Simulation summary

formula  space group  case  method  distance from the Cr atom to its nearest neighbour, Si (charge 0) [Å]
GeSi3  P-4m2, No. 115  Cr interstitial, an ordered alloy  r2SCAN  2.47